AlPd2MgLa (P4/nmm, no. 129)
functional: r2SCAN
optical dielectric constant (real part, 633 nm): -7.7
absorptive part ε_2 of the complex permittivity for 633 nm light: 12

Rh7Tb4Sb6 (Im-3m, no. 229)
functional: r2SCAN
first-neighbor distance r(Rh–Sb): 2.70 Å
first-neighbor distance r(Tb–Rh): 3.09 Å

La5In4Ga (P4/mmm)
functional: r2SCAN
stiffness matrix element C11: 66.4 GPa
stiffness matrix element C12: 42.8 GPa
stiffness matrix element C13: 47.6 GPa
stiffness matrix element C33: 62.6 GPa
stiffness matrix element C44: 39.3 GPa
stiffness matrix element C66: 41.8 GPa

Pd6Au2Si (Amm2)
functional: r2SCAN
average interband contribution to Im(ε) in the 800–2500 nm range: 40

Fe2Ba3O5Te (P4/mmm, no. 123)
functional: HSE06
computed minimum direct energy gap: 1.28 eV

InNaTe (Cmcm, no. 63)
functional: r2SCAN+rVV10
average volume per atom: 31 Å³/atom

Ir3Te4Se2 (C2/m, no. 12)
functional: r2SCAN
Ir 5d contribution to N(E_F) in states per eV per Ir atom: 0.40
Te 5s contribution to N(E_F) in states per eV per Te atom: 0.026
Te 5p contribution to N(E_F) in states per eV per Te atom: 0.21
Se 4p contribution to N(E_F) in states per eV per Se atom: 0.55

CrSr2F8 (C2/m, no. 12)
functional: r2SCAN+U
mean Cr spin moment together with the spin it induces in its surroundings: 2 μ_B

SnPuRb2Se4 (P2/m, no. 10)
functional: r2SCAN+rVV10
effective hole mass parallel to a: 0.97 m_e
m_h* along b: 1.9 m_e
effective mass of holes along c*: 30 m_e

Cu2PtFe (Pmm2, no. 25)
functional: r2SCAN
computed band-gap energy (incl. SOC): 0.00 eV

La4P3Cl (Cmmm, no. 65)
functional: r2SCAN+rVV10
average volume per atom: 27 Å³/atom

AgAu5Zn3 (P63/mcm)
functional: r2SCAN
lightness in the CIE L*a*b* color space: 90
colour parameter a*: 0.00
color parameter b*: 13
chroma (C*_ab): 13

IrPb2Br8 (P-1, no. 2)
functional: r2SCAN+rVV10
first-neighbor distance r(Ir–Br): 2.47 Å
first-neighbor distance r(Pb–Br): 2.85 Å

Fe2Y2B2CN (P4mm, no. 99)
functional: r2SCAN
Bader volume averaged over Y sites: 12.9 Å^3
Bader volume averaged over Fe sites: 12.4 Å^3
Bader volume averaged over B sites: 7.9 Å^3
Bader volume averaged over C sites: 16.0 Å^3
Bader volume averaged over N sites: 14.3 Å^3

MnPS (P2_1/c, no. 14)
functional: r2SCAN
modulus of rigidity: 83.2 GPa
Young's modulus: 199 GPa
ν: 0.20
mass density: 4.37 g cm⁻³
bulk modulus (K): 105 GPa
A^U: 0.97

ScBa2O4 (I4/mmm, no. 139)
functional: r2SCAN
(ρλ)_max (worst transport axis): 50.9 ×10⁻¹⁶ Ω m²
spin polarisation of the current: -100 %